Computed values

## Ag2SiSe3 in Cmc2_1, No. 36
strained cells' levels (r2SCAN, without spin-orbit coupling) results
electrons' deformation potential: 5.5 eV

## Cu2BeSiS4 in I-42m, No. 121
strained cells' levels (r2SCAN, without spin-orbit coupling) results
electrons' deformation potential: 1.6 eV

## Ga4SnO8 in C2/m, No. 12
strained cells' levels (r2SCAN, without spin-orbit coupling) results
electrons' deformation potential: 7.4 eV

## GaAlSb2 in R3m
strained cells' levels (r2SCAN, without spin-orbit coupling) results
electrons' deformation potential: 5.5 eV

## Si2BP in I-42d, No. 122
strained cells' levels (r2SCAN, without spin-orbit coupling) results
electrons' deformation potential: 3.1 eV

## rubidium tungstate in C2/m, No. 12
strained cells' levels (r2SCAN, without spin-orbit coupling) results
electrons' deformation potential: 1.4 eV

## beta-Zr2N2S
strained cells' levels (r2SCAN, without spin-orbit coupling) results
electrons' deformation potential: 1.6 eV

## Rb2As3 in Fmmm, No. 69
strained cells' levels (r2SCAN, without spin-orbit coupling) results
electrons' deformation potential: 1.3 eV

## zinc-blende magnesium telluride
strained cells' levels (r2SCAN, without spin-orbit coupling) results
electrons' deformation potential: 3.1 eV

## Na2AuSb in Cmcm, No. 63
strained cells' levels (r2SCAN, without spin-orbit coupling) results
electrons' deformation potential: 2.0 eV

## BaIn2Te4 in Cccm, No. 66
strained cells' levels (r2SCAN, without spin-orbit coupling) results
electrons' deformation potential: 0.9 eV

## Ga2GeTe in I-42d, No. 122
strained cells' levels (r2SCAN, without spin-orbit coupling) results
electrons' deformation potential: 8.0 eV

## 2H-indium monoselenide in P6_3/mmc, No. 194
strained cells' levels (r2SCAN, without spin-orbit coupling) results
electrons' deformation potential: 4.0 eV

## silicon monotelluride in Cmc2_1, No. 36
strained cells' levels (r2SCAN, without spin-orbit coupling) results
electrons' deformation potential: 3.3 eV

## AgCd2GaTe4 in I-42m, No. 121
strained cells' levels (r2SCAN, without spin-orbit coupling) results
electrons' deformation potential: 6.2 eV

## Zn2Si2SbAs3 in C2, No. 5
strained cells' levels (r2SCAN, without spin-orbit coupling) results
electrons' deformation potential: 3.2 eV

## aluminum monosulfide in P6_3/mmc, No. 194
strained cells' levels (r2SCAN, without spin-orbit coupling) results
electrons' deformation potential: 2.9 eV

## Li2ZnSnS4 in Pc
strained cells' levels (r2SCAN, without spin-orbit coupling) results
electrons' deformation potential: 1.4 eV

## Mg2Mo3O8 in P63mc
strained cells' levels (r2SCAN, without spin-orbit coupling) results
electrons' deformation potential: 0.4 eV

## RbCuHfSe3 in Cmcm, No. 63, temperature: 600, bands: hse06, carriers: electrons, doping: 19
strained cells' levels (r2SCAN, without spin-orbit coupling) results
electrons' deformation potential: 1.1 eV

## lithium metaborate in I-42d, No. 122
strained cells' levels (r2SCAN, without spin-orbit coupling) results
electrons' deformation potential: 3.2 eV

## silicon monoselenide in Pnma, No. 62
strained cells' levels (r2SCAN, without spin-orbit coupling) results
electrons' deformation potential: 3.0 eV

## Ag2HgGeSe2S2 in C2, No. 5
strained cells' levels (r2SCAN, without spin-orbit coupling) results
electrons' deformation potential: 5.6 eV

## AgGaGe2Se6 in Cc
strained cells' levels (r2SCAN, without spin-orbit coupling) results
electrons' deformation potential: 1.2 eV